Computed values

HfZrAu2Ga2 in P-6m2, (0001) surface by r2SCAN => surface energy 1.74 J/m²
cesium ferrate in Pnma, no. 62, (210) surface by r2SCAN => surface energy 0.25 J/m²
LaFe2AsN in Cmcm, no. 63, (110) surface by r2SCAN => surface energy 1.32 J/m²
MnCd12As23 in P1, (010) surface by r2SCAN+rVV10 => surface energy 0.60 J/m²
HoMgNi in Cmcm, no. 63, (010) surface, spin-restricted by r2SCAN => surface energy 0.83 J/m²
BeZnGe2As4 in I-4, (103) surface by r2SCAN (remark: may be polar) => surface energy 0.89 J/m²
Ti2GaGe3 in Amm2, (001) surface by r2SCAN => surface energy 1.22 J/m²
Hf2Nb2C3 in C2/m, no. 12, (31-1) surface by PBEsol => surface energy 2.23 J/m²
CuAlTe2 in I-42d, (110) surface by r2SCAN => surface energy 0.40 J/m²
Zr2Ta3Ge4 in Pnma, no. 62, (120) surface by r2SCAN => surface energy 1.98 J/m²
PdP2 in C2/c, (100) surface by r2SCAN => surface energy 1.13 J/m²
CaLa2PtO6 in P21/c, (11-2) surface by r2SCAN+rVV10 (remark: may be polar) => surface energy 1.73 J/m²
Ca23NiHf4O32 in Cmmm, no. 65, (001) surface by r2SCAN => surface energy 0.82 J/m²
half-Heusler LuPdBi, (331) surface by r2SCAN+rVV10 => surface energy 1.49 J/m²
CuPS in Pnma, (010) surface by r2SCAN => surface energy 0.56 J/m²
Ca2HfO4 in Pbam, no. 55, (101) surface by r2SCAN => surface energy 1.26 J/m²
IrIn in C2/m, no. 12, (110) surface by r2SCAN => surface energy 1.40 J/m²
RuZn4 in I4/m, no. 87, (121) surface by r2SCAN => surface energy 1.25 J/m²
HoAu3(NO2)4(NO3)16 in P-1, no. 2, (1-10) surface by r2SCAN+rVV10 (remark: perhaps lowered by a distortion) => surface energy 0.24 J/m²
geikielite (magnesium titanate) in R-3, no. 148, (01-12) surface by r2SCAN+U => surface energy 1.36 J/m²
CsSrP in P4/nmm, no. 129, (001) surface by r2SCAN => surface energy 0.20 J/m²
Ag16Cd8Si7CS32 in Cm, no. 8, (010) surface by r2SCAN => surface energy 0.52 J/m²
CaTe3 in P-421m, no. 113, (210) surface by r2SCAN => surface energy 0.18 J/m²
kagome CoSn, (10-13) surface, spin-restricted by RPBE => surface energy 1.14 J/m²
ZrSnO4 in I41/a, no. 88, (105) surface by r2SCAN+rVV10 => surface energy 1.68 J/m²
ScZr2Sb in Cmcm, (010) surface by r2SCAN+rVV10 => surface energy 1.07 J/m²
Sb3AsTe6 in R3m, no. 160, (0001) surface by r2SCAN+rVV10 => surface energy 0.17 J/m²
In2TeS2 in I41md, no. 109, (103) surface by r2SCAN => surface energy 0.49 J/m²
LaPd3Se4 in Pm-3n, no. 223, (110) surface by r2SCAN => surface energy 0.68 J/m²
LiSn3Se4 in I4/mmm, (001) surface by RPBE => surface energy 0.08 J/m²
Ti6GaGe in P-6m2, no. 187, (10-10) surface by r2SCAN => surface energy 1.98 J/m²
Sc3PdAl3Ge2 in P-62m, (21-31) surface by r2SCAN+rVV10 => surface energy 1.57 J/m²